{"formula": "hydroxylated hexagonal La2O3(0001), with 10.0 OH per nm²", "case": "surface O atom (bonded to 3 La, and to Al of the adsorbate; 0.3 Å below the adsorbate-free surface's top heavy atom) beside the adsorbed product of the step O-AlCl2* + H2O → O-AlCl(OH)* + HCl (earlier: AlCl3 monomer binds at O-H and loses Cl as HCl), coverage 0.83 per nm²", "xc": "r2SCAN+rVV10", "remark": "one of several forms of this termination; the surface is metastable, as it has a lower form; the product may have lower forms", "shortest bond length O-La [Å]": 2.43, "longest bond length O-La [Å]": 3.10, "bond length O-Al (to the adsorbate) [Å]": 1.72}